Computed values

1. 180° wall between polar domains on the (31-40) plane of wurtzite LiI, IDB* wall with one kink per 3.5 unit cells, moving by kink propagation, +3% biaxial strain in the basal plane: r2SCAN+rVV10 mean bond length of Li (inside a domain) 2.785 Å, mean bond length of Li (at the wall) 2.788 Å, mean bond length of Li (at the moving wall's transition state) 2.801 Å